Computed values

We ran r2SCAN on barium dimolybdate [P1̄, No. 2] and found that its formation energy from the elements is -2.45 eV atom⁻¹.
We ran r2SCANh on ZnMgS₂ [Pna2₁, No. 33] and found that its calculated smallest valence-to-conduction band separation at the same k-point is 4.11 eV, its ρ is 3.02 g/cm3 and its E_compound − E_competing phases is 22 meV per atom.
We ran HSE06 on Ge₂TcO₆ [Pbcn, No. 60] and found that its maximum atomic magnetic moment μ_max is 1.70 μB, its Js is 0.00 T and its magnetic energy difference ΔE = E_other − EFM (lowest-energy other order) is -80 meV per magnetic atom.
We ran HSE06 on SnGaCa₂N₃ [Pnma, No. 62] and found that its formation energy from the elements is -0.60 eV atom⁻¹.
When Cu₄SrO₃ [Pbcn, No. 60] is calculated with r2SCAN, the average volume per atom is 13.9 Å3/atom.
We ran HSE06 on MgBaAsF [P6₃mc, No. 186] and found that its calculated VBM–CBM gap is 2.40 eV.
We ran r2SCAN on Pt₃Rh₃Y₂B₄ [P6/mmm, No. 191] and found that its ρ is 11.35 g/cm3, its E_compound − E_competing phases is 139 meV per atom, its cohesive energy is 6.23 eV atom⁻¹ and its electronic density of states at the Fermi level N(EF) is 0.26 per eV per atom.
We ran r2SCAN on Mo₂ScN₃ [C2/c, No. 15] and found that its average volume per atom is 10.4 Å3/atom.
We ran r2SCAN+rVV10 on CuInAsO5 [Pbam] and found that its magnetic moment per atom is 0.00 Bohr magnetons per atom.
We ran r2SCAN on Fe4RhPd [P3m1] and found that its magnetic moment per atom is 2.25 Bohr magnetons per atom.
We ran r2SCAN+U on O1-CoO2 [P-3m1] and found that its ρ is 4.80 g/cm3.
When V₃Mg₄O₇ [C2/m, No. 12] is calculated with r2SCAN+U, the ρ is 4.47 g/cm3 and the E_compound − E_competing phases is 0 meV per atom.
We ran HSE06 on AlInZnAs₂Te [Cm, No. 8] and found that its calculated VBM–CBM gap is 1.69 eV.
We ran a test of r2SCAN+U+rVV10's magnetic order (no splitting calculated) on CuAl2O4 [P42/mcm] (remark: not an altermagnet, but too close in energy to one to be ranked) and found that its average altermagnetic splitting ⟨ΔE⟩ from HSE06 is 0.000 eV.
When IrSb₂O₅ [Cc, No. 9] is calculated with r2SCAN+rVV10, the average volume per atom is 12.4 Å3/atom.
We ran PET-MAD, harmonic, on a structure that the potential relaxed and DFT didn't on ZrY₂GeTe₆ [Fdd2, No. 43] and found that its MLIP-predicted lowest ω_opt(Γ) (< 0 if imaginary) is 37 cm⁻¹, its highest Γ-point phonon frequency without LO-TO splitting (machine-learning potential) is 188 cm⁻¹, its phonon ω_min over cell-doubling q (ML potential, < 0 if imaginary) is 20 cm⁻¹, its largest imaginary phonon frequency from a machine-learning potential (given as negative, 0 if none) is 0 cm⁻¹, its highest phonon frequency from a machine-learned interatomic potential is 199 cm⁻¹ and its mean phonon frequency ⟨ω⟩ (MLIP) is 103 cm⁻¹.
We ran r2SCAN on Mn₅Ta₄Li₆H₃₀ [I4̄, No. 82] and found that its magnetic moment per atom is 0.00 Bohr magnetons per atom.
When Ru₂MgO₆ [P4₂/mnm, No. 136] is calculated with HSE06, the calculated smallest valence-to-conduction band separation at the same k-point is 1.47 eV, the ρ is 5.66 g/cm3 and the E_compound − E_competing phases is 11 meV per atom.
We ran r2SCAN+DMFT at 600 K, paramagnetic on VSi2N4 [P63/mmc] (double counting: following, bands: r2scan, kelvin: 600) and found that its paramagnetic DMFT band gap is 0.0 eV, its maximum persistent local magnetic moment along one axis in the paramagnetic state (DMFT) is 0.50 μB and its largest single-axis instantaneous local moment from dynamical mean-field theory is 1.67 μB.
We ran r2SCAN+rVV10 on ScSiBi₄ [C2/m, No. 12] (spin-unpolarized) and found that its formation energy from the elements is -0.20 eV atom⁻¹.
When Ti₂AlAgO₆ [C2/m, No. 12] is calculated with r2SCAN, the calculated smallest valence-to-conduction band separation at the same k-point is 2.25 eV.
We ran r2SCAN+rVV10 on BiCo₃ [P3̄, No. 147] (remark: the magnetic order is undecided) and found that its maximum atomic magnetic moment μ_max is 1.95 μB, its Js is 0.94 T, its spin polarization ratio at the Fermi energy (absolute value) is 47 % and its magnetic energy difference ΔE = E_other − EFM (lowest-energy other order) is 0.0 meV per magnetic atom.
When CuSi₃ [Pmma, No. 51] is calculated with r2SCAN, the formation energy from the elements is 0.02 eV atom⁻¹.
We ran r2SCAN+U on VMnO₂ [R3̄m, No. 166] and found that its average volume per atom is 10.5 Å3/atom.